DFT results

Crystal  Space group  System  Theory  Result
zinc-blende AlAs  -  (111) plane strained biaxially by +0.5%  MACE-MPA-0 (machine-learned potential)  energy relative to the unstrained cell 0.600 meV/atom; mean in-plane stress, positive in tension 0.819 GPa
Be2 N3 P1  Cmc21  uniaxial strain ε = -0.75% along [001]  rMS-RPBEl  energy relative to the unstrained cell 0.853 meV/atom; uniaxial stress, positive in tension -4.052 GPa
D022 VNi3  I4/mmm  -0.8% uniaxial strain along [001]  MEAM (force field)  energy relative to the unstrained cell 0.573 meV/atom; uniaxial stress, positive in tension -1.856 GPa
Mo1 Nb2 O8  P1  (001) plane strained biaxially by +0.8%  LDA  energy relative to the unstrained cell 1.440 meV/atom; mean in-plane stress, positive in tension 2.076 GPa